Calculated properties

In3Ho (No. 221) by DFT (r2SCAN) => Raman efficiency of the strongest peak 0 ×10⁻⁹ per cm per sr, sum of the scattering efficiencies of all Raman lines 0 ×10⁻⁹ per cm per sr
manganese gallium nitride (Mn3GaN) (No. 221) by DFT (r2SCAN) => Raman efficiency of the strongest peak 0 ×10⁻⁹ per cm per sr, sum of the scattering efficiencies of all Raman lines 0 ×10⁻⁹ per cm per sr
MgSc3O (No. 221) by DFT (r2SCAN) => Raman efficiency of the strongest peak 0 ×10⁻⁹ per cm per sr, sum of the scattering efficiencies of all Raman lines 0 ×10⁻⁹ per cm per sr
Sn3Pu (No. 221) by DFT (r2SCAN) => Raman efficiency of the strongest peak 0 ×10⁻⁹ per cm per sr, sum of the scattering efficiencies of all Raman lines 0 ×10⁻⁹ per cm per sr